How well do first-principles methods describe SnSb4Te7 (P-3m1)?

### Lattice constant a
| source | value | notes |
|---|---|---|
| r2SCAN+rVV10 | 4.317 Å | calculated |
| expt. | 4.313 Å | hexagonal, tetradymite-like layered, XRD |

### Lattice constant c
| source | value | notes |
|---|---|---|
| r2SCAN+rVV10 | 24.22 Å | calculated |
| expt. | 23.973 Å | - |
| expt. | 23.796 Å | hexagonal, tetradymite-like layered, XRD |

### Formation energy
| source | value | notes |
|---|---|---|
| r2SCAN+rVV10 | -0.158 eV/atom | calculated |
| rVV10 | -0.153 eV/atom | calculated |
| vdW-DF2 | -0.143 eV/atom | calculated |
| optB86b-vdW | -0.148 eV/atom | calculated |
| rev-vdW-DF2 | -0.158 eV/atom | calculated |
| expt. | -202.4 kJ/mol, or -0.1748 eV/atom | formation enthalpy, 298 K, EMF measurements |